2×2 In adatom structure of clean InN(0001), neutral Ge atom on In's site, surface cell area 1.30 nm² by HSE06-D3(BJ)//r2SCAN+rVV10 (remark: r2SCAN+rVV10 missed its lab check; the polar slab has an unscreened field) -> energy of the substituent replacing an adatom relative to layer 5 (negative if favourable) 0.10 eV, adatom-bearing-site surface segregation energy relative to the fifth atomic layer (negative if favorable) -0.19 eV, threefold-site surface segregation energy relative to the fifth atomic layer (negative if favorable) 0.44 eV, segregation energy from the fifth to the third atomic layer (negative if favorable) -0.38 eV
2×2 In adatom structure of clean InN(0001), neutral Sn atom on In's site, surface cell area 1.30 nm² by HSE06-D3(BJ)//r2SCAN+rVV10 (remark: r2SCAN+rVV10 missed its lab check; the polar slab has an unscreened field) -> energy of the substituent replacing an adatom relative to layer 5 (negative if favourable) -0.52 eV, adatom-bearing-site surface segregation energy relative to the fifth atomic layer (negative if favorable) -0.61 eV, segregation energy from the fifth to the third atomic layer (negative if favorable) -0.34 eV